Calculated properties

compound  space group  method  result
Li₂ScInBr₆  Cmc2₁  HSE06  calculated VBM–CBM gap 2.31 eV
double perovskite Ca₂FeReO₆  -  r2SCAN+U  cell volume per atom 11.7 Å^3/atom
YBr₃  R3̄  r2SCAN+rVV10  cell volume per atom 34.2 Å^3/atom
LuAu₂Cd  Fm3̄m  r²SCAN  magnetic moment 0.00 μB/atom
Ag₂ZnSiS₄  Pc  HSEsol  cell volume per atom 20.3 Å^3/atom
Zr₂Co₁₇  R3̄m  PBE  crystallographic density Dx 8.53 g/cm^3; decomposition energy (negative if stable) 21 meV per atom; cohesive energy (E_coh) 5.24 eV atom⁻¹; DOS(EF) 1.08 per eV per atom
Bi2BrCl5  Cm  PBE  cell volume per atom 41.8 Å^3/atom
RbAlF₄  P4/mmm  HSE06  calculated VBM–CBM gap 9.28 eV